1. orthorhombic Ge2N2O (space group Imm2), -1% (100) biaxial strain: LDA electron band mass 0.36 m_0
2. orthorhombic Mg2CuCdO4 (space group Pmm2): r2SCAN+rVV10 calculated VBM–CBM gap 0.3 eV
3. cubic CSe2 (space group Pa-3): HISS+SOC (remark: doubtful: it includes the strain energy of another functional's geometry) total energy with respect to the P42/mnm structure -10.66 meV/atom
4. tetragonal Fe5Ta4Ge (space group P4/mmm): PBEsol net spin moment 0.4 μB/atom
5. rhombohedral Pb2Cd5Se7 (space group R3m): PBEsol volume 31 A^3/atom
6. orthorhombic Al3Ga3N5P (space group Pmm2), -1.5% uniaxial deformation along [010]: r2SCAN-L optical reflectance for 589 nm light 18.35 %, n(589 nm) 2.496, optical constant k at λ = 589 nm 0.077, n(193 nm) 2.549, optical constant k at λ = 193 nm 1.911
7. Ta5AgIn4 (space group P4/mmm): PBEsol volume 19 A^3/atom
8. rhombohedral InMg2SbO6 (space group R3), +1% uniaxial deformation along [0001]: HSE06 strong optical absorption onset E_onset at 10 μm⁻¹ 5.151 eV, optical reflectance for 589 nm light 8.449 %, n(589 nm) 1.820, optical constant k at λ = 589 nm 0.000, n(193 nm) 2.060, optical constant k at λ = 193 nm 0.332